Simulation summary

| formula | symmetry | case | theory | remark | result |
|---|---|---|---|---|---|
| cubic BAs | F-43m | vacancy of B next to interstitial H, charge -2, nearly C3v symmetry, local vibrational mode: the only one, mainly a stretch of As-H | DFT-r2SCAN | the structure may be metastable in r2SCAN; may depend on the cell's size and k-points | Δω_harm (H→D at the defect) -580.7 1/cm; harmonic H/D frequency ratio with the defect's H replaced by D 1.404 |
| HfO2 | Pca21 | Ti on Hf's site next to interstitial H, charge -3, C1 symmetry, local vibrational mode: the 2nd highest of 3 | DFT-r2SCAN | - | Δω_harm (H→D at the defect) -399.5 1/cm; harmonic H/D frequency ratio with the defect's H replaced by D 1.396 |
| rhombohedral perovskite LaAlO3 | - | H in an interstitial position neighboring a Mg-on-Al substitution, charge 0, C1 symmetry, local vibrational mode: the 3rd highest of 4, a bend or wag of H across its bond to O | DFT-r2SCAN | may depend on the cell's size and k-points | Δω_harm (H→D at the defect) -324.6 1/cm; harmonic H/D frequency ratio with the defect's H replaced by D 1.387 |
| wurtzite GaN | - | Mn-on-Ga substitution neighboring a B-on-Ga substitution, charge 0, C1 symmetry, local vibrational mode: the 8th highest of 9, in a phonon gap | DFT-r2SCAN | its lab check passed, but had no case like this | ¹¹B→¹⁰B isotope shift of the harmonic frequency for the defect's B atom 3.0 1/cm; isotopic shift in harmonic frequency on replacing ¹⁴N with ¹⁵N at a site 1.62 Å from the defect's B -4.3 1/cm |
| wurtzite ZnO | - | Li in an interstitial position neighboring a N-on-O substitution, charge 0, Cs symmetry, local vibrational mode: the 5th highest of 6, mostly of atoms other than the defect's N and Li, in a phonon gap | DFT-r2SCAN | its lab check passed, but had no case like this | harmonic wavenumber shift Δν for ¹⁸O-for-¹⁶O substitution at one oxygen atom 1.91 Å from the defect's lithium -15.5 1/cm |
| monoclinic ZrO2 | P21/c | Sr-on-Zr substitution neighboring a N-on-O substitution, charge +3, at a 3-fold site of O, C1 symmetry, local vibrational mode: the highest of 2 | DFT-r2SCAN | its lab check passed, but had no case like this | isotopic shift in harmonic frequency on replacing the defect's ¹⁴N with ¹⁵N -23.5 1/cm; harmonic wavenumber shift Δν for ¹⁸O-for-¹⁶O substitution at one oxygen atom 1.27 Å from the defect's nitrogen -18.3 1/cm |
| zinc-blende GaAs | F-43m | Si on As's site next to a vacancy of As, charge +2, Cs symmetry, local vibrational mode: the 3rd highest of 3, mainly a stretch of Ga-Si | DFT-r2SCAN | - | ²⁸Si→³⁰Si isotope shift of the harmonic frequency for the defect's Si atom -8.1 1/cm |
| 4H-SiC | - | Ti-on-Si substitution neighboring a Mg-on-Si substitution, 4H polytype, charge -1, C1 symmetry, local vibrational mode: the 2nd highest of 4, mostly of atoms other than the defect's Mg, in a phonon gap | DFT-r2SCAN | its lab check passed, but had no case like this | ²⁴Mg → ²⁶Mg isotope shift of the harmonic frequency (defect Mg atom substituted) -1.7 1/cm; ¹²C→¹³C isotope shift of the harmonic frequency for one C atom 2.07 Å from the defect's Mg -16.0 1/cm |
| ZnTe | F-43m | Cl on Te's site next to interstitial H, charge 0, C2v symmetry, local vibrational mode: the highest of 4, an asymmetric Zn-H-Zn stretch | DFT-r2SCAN | rough, as the stretch pulls hard on its neighbours | Δω_harm (H→D at the defect) -430.5 1/cm; harmonic H/D frequency ratio with the defect's H replaced by D 1.410 |
| zinc-blende InP | F-43m | H in an interstitial position neighboring a Si-on-In substitution, charge 0, C3v symmetry, local vibrational mode: the 2nd highest of 7, a bend or wag of H across its bond to Si, 2-fold degenerate | DFT-r2SCAN | - | Δω_harm (H→D at the defect) -256.3 1/cm; harmonic H/D frequency ratio with the defect's H replaced by D 1.399 |
| zinc-blende AlAs | F-43m | Al vacancy defect neighboring an O-on-As substitution, charge -2, C3v symmetry, local vibrational mode: the highest of 4, 2-fold degenerate | DFT-r2SCAN | - | change in harmonic vibrational frequency upon ¹⁸O labeling of the ¹⁶O atom of the defect -19.1 1/cm |
| rock-salt MgO | - | N-on-O substitution neighboring a N-on-O substitution, charge +3, C2v symmetry, local vibrational mode: the 2nd highest of 2, an asymmetric Mg-N-Mg stretch | DFT-r2SCAN | its lab check passed, but had no case like this | Δω_harm (¹⁴N → ¹⁵N at both defect N sites) -10.4 1/cm |
| 2H-WSe2 | P63/mmc | Cl on Se's site next to Cl on Se's site, 2H polytype, at the measured lattice, charge -1, C2v but nearly D3h symmetry, local vibrational mode: the only one, in a phonon gap | DFT-r2SCAN | its lab check passed, but had no case like this | isotope shift of the harmonic wavenumber (³⁷Cl in place of ³⁵Cl at both of the defect's Cl) -2.2 cm-1 |
| α-Al2O3 | - | Si-on-Al substitution neighboring a C-on-O substitution, charge +1, C1 symmetry, local vibrational mode: the only one, shared by the defect's C and Si | DFT-r2SCAN | its lab check passed, but had no case like this | ²⁸Si→³⁰Si isotope shift of the harmonic frequency for the defect's Si atom -6.5 1/cm; harmonic vibrational frequency shift on substituting ¹³C for the defect's ¹²C -24.4 1/cm |